Simulation summary

We ran r²SCAN on DyNiAl2 (space group Cmcm) (remark: metallic, and in good metals electrons carry most of the heat) and found that its bulk-to-shear modulus ratio is 1.56, its longitudinal speed of sound is 5.31 km s⁻¹, its transverse elastic wave velocity v<sub>t</sub> is 3.12 km s⁻¹, its average sound velocity is 3.46 km s⁻¹, its characteristic Debye temperature Θ is 396 K and its amorphous limit of the lattice thermal conductivity is 0.95 W m⁻¹ K⁻¹.
When TlV<sub>3</sub>O<sub>8</sub> (space group P2<sub>1</sub>/m) is calculated with r2SCAN shifted to the HSE06 gap, the RI at 589 nm (13° from the c axis) is 2.29, the n (E ∥ b, λ = 589 nm) is 2.45 and the 589 nm refractive index along an indicatrix axis inclined at 21° to a is 2.49.
When NbRhSi (space group Pnma) is calculated with r²SCAN, the Rh–Si nearest-neighbor distance is 2.38 Å and the Nb–Si nearest-neighbor distance is 2.68 Å.
We ran r²SCAN on Y2AuGa (space group P21/m) and found that its cell volume per atom is 23.9 Å³ per atom.
We ran r2SCAN+U on K<sub>3</sub>WF<sub>8</sub> (space group Cmc2<sub>1</sub>) and found that its E<sub>f</sub> is -3.01 eV atom⁻¹.
When Ba<sub>2</sub>Cd<sub>2</sub>As<sub>3</sub> (space group C2/m) is calculated with r2SCAN+SOC, the spin splitting of the valence band is 0.00 meV, the α (VB spin splitting) is 0.00 eV Å, the spin splitting of the conduction band is 0.00 meV and the coefficient α of the linear-in-k spin splitting in the conduction band is 0.00 eV Å.
We ran r²SCAN on Cs<sub>2</sub>RbNp<sub>3</sub>O<sub>12</sub> (space group R-3m) and found that its V<sub>zz</sub> at the Cs nucleus is -2.50 ×10²¹ V/m², its EFG asymmetry parameter η at the Cs site is 0.00, its abs(C<sub>Q</sub>) for Cs is 0.208 MHz, its highest zero-field quadrupole resonance frequency of the Cs nuclei is 0.045 MHz, its V<sub>zz</sub> at the Rb nucleus is 1.03 ×10²¹ V/m² and its EFG asymmetry parameter η at the Rb site is 0.00.
We ran r2SCAN+rVV10 on Rb<sub>4</sub>Ce<sub>3</sub>HfSe<sub>8</sub> (space group R-3m) and found that its E<sub>f</sub> is -1.85 eV atom⁻¹.